DFT results

SnGe₄S₂Te₃ (Cm, No. 8), O substituting for S (OS) (3-fold site), 1 in 6 | GAM (remark: doubtful: it includes the strain energy of another functional's geometry) | substitutional energy -2.06 eV
Ru₃RhAl₄ (I4/mmm, No. 139) | DFT-PBEsol (remark: without LO-TO splitting) | highest Γ-point phonon frequency 362 1/cm
W₃Mo₈ (C2/m, No. 12) | DFT (LDA) | density of states N(E) averaged over approximately E_F ± 0.4 eV 0.619 states/eV per atom
SrO3 (Aea2) | r2SCAN+SOC | V/N 14.2 Å3/atom
CaPd₂Sb (Pnma, No. 62), (001)-oriented surface, 9.1 Å film | DFT (LDA) | theoretical energy gap 0.00 eV
Ir4In3Sn3 (P2/m) | DFT-PBEsol | density of states N(E) averaged over approximately E_F ± 0.4 eV 0.389 states/eV per atom
Rh5Ge2Si (Pbam), (100) surface, 8.1 Å film | DFT-PBEsol | work function φ 4.58 eV
Hf₂Ni₃Cu₄ (C2/m, No. 12) | DFT-HSE06 | density of states N(E) averaged over approximately E_F ± 0.2 eV 0.293 states/eV per atom
MnTa₂S₆ (C2/m, No. 12), ultrathin sheet, 1 layer | HSE06+D3(BJ) | theoretical energy gap 0.00 eV
α-NiMoO4 (C2/m), Si substituting for Ni (site 2 of 2), 1 in 4 | MVS (remark: doubtful) | net spin magnetic moment per cell 4.003 μB | largest atomic spin magnetic moment 1.609 μB
BaCu₂P₂ (I4/mmm, No. 139) | DFT-r2SCAN | lattice parameter along the a axis 3.986 Å | cell parameter along the c axis 12.12 Å | crystallographic density D_x 5.630 g/cm³ | mean distance to the closest neighbouring atom 2.541 Å | smallest interatomic separation 2.340 Å
Sc6Ru5Ge (Immm) | DFT-PBEsol | enthalpy of formation -0.60 eV/atom